First-principles data

V4SiC2As in No. 187 by r²SCAN => imaginary part of the interband dielectric function at 0.5 eV 36, imaginary part of the interband dielectric function at 0.75 eV 32, imaginary part of the interband dielectric function at 1 eV 40, imaginary part of the interband dielectric function at 1.25 eV 40, imaginary part of the interband dielectric function at 1.5 eV 34, imaginary part of the interband dielectric function at 2 eV 20
InRh2Nd2 in No. 127 by r²SCAN => imaginary part of the interband dielectric function at 0.5 eV 103, imaginary part of the interband dielectric function at 0.75 eV 59, imaginary part of the interband dielectric function at 1 eV 41, imaginary part of the interband dielectric function at 1.25 eV 33, imaginary part of the interband dielectric function at 1.5 eV 34, imaginary part of the interband dielectric function at 2 eV 20
USnN in P4/nmm by r²SCAN => imaginary part of the interband dielectric function at 3 eV 12, imaginary part of the interband dielectric function at 5 eV 7.8
Zn2Pt3Ac in No. 191 by r²SCAN => imaginary part of the interband dielectric function at 0.5 eV 62, imaginary part of the interband dielectric function at 0.75 eV 46, imaginary part of the interband dielectric function at 1 eV 40, imaginary part of the interband dielectric function at 1.25 eV 23, imaginary part of the interband dielectric function at 1.5 eV 18, imaginary part of the interband dielectric function at 2 eV 16